First-principles data

compound & symmetry & case & method & remark & result \\
\hline
cubic perovskite BaNbO3(100) & Pm-3m & - & the study of adsorption in HSE06+D4 (starting from r2SCAN's structures) & - & adsorption energy of H by HSE06+D4 -0.21 eV \\
La2Rh4Bi3(110) & Cmce & - & the study of adsorption in HSE06+D4 (starting from r2SCAN's structures) & - & adsorption energy of H by HSE06+D4 -0.82 eV; adsorption energy of CO by HSE06+D4 -2.40 eV; adsorption energy of H less that of CO by HSE06+D4 1.58 eV \\
Cu2HgSiSeS3(010) & Cm & - & the study of adsorption in HSE06+D4 (starting from r2SCAN's structures) & at this coverage & adsorption energy of H by HSE06+D4 0.43 eV \\
Mg2Mn3O8(100) & C2/m & - & the study of adsorption in HSE06+D4 (starting from r2SCAN's structures) & - & adsorption energy of H by HSE06+D4 -0.41 eV \\
YCu2Ge2(103) & I4/mmm & - & the study of adsorption in HSE06+D4 (starting from r2SCAN's structures) & - & adsorption energy of H by HSE06+D4 -0.34 eV \\
BaCu2GeS4(10-14) & P3121 & - & the study of adsorption in HSE06+D4 (starting from r2SCAN+rVV10's structures) & - & adsorption energy of H by HSE06+D4 -1.45 eV \\
CuSbTe(100) & C2/m & - & the study of adsorption in HSE06+D4 (starting from r2SCAN+rVV10's structures) & - & adsorption energy of H by HSE06+D4 0.63 eV; adsorption energy of Cl by HSE06+D4 -0.27 eV; adsorption energy of H less that of Cl by HSE06+D4 0.91 eV \\
Ag2BeSiSe4(110) & I-4 & - & the study of adsorption in HSE06+D4 (starting from r2SCAN's structures) & at this coverage & adsorption energy of H by HSE06+D4 0.55 eV \\
LaGaTe2(011) & P21/m & - & the study of adsorption in HSE06+D4 (starting from r2SCAN's structures) & - & adsorption energy of H by HSE06+D4 0.50 eV \\
Ag2MgGeS4(110) & I-4 & - & the study of adsorption in HSE06+D4 (starting from r2SCAN's structures) & - & adsorption energy of H by HSE06+D4 0.76 eV \\
Li3Ni4SbO8(1-12) & P-1 & slab: large & the study of adsorption in HSE06+D4 (starting from r2SCAN's structures) & - & adsorption energy of H by HSE06+D4 0.77 eV \\
KAlTe2(110) & I4/mcm & - & the study of adsorption in HSE06+D4 (starting from r2SCAN's structures) & at this coverage & adsorption energy of H by HSE06+D4 1.46 eV \\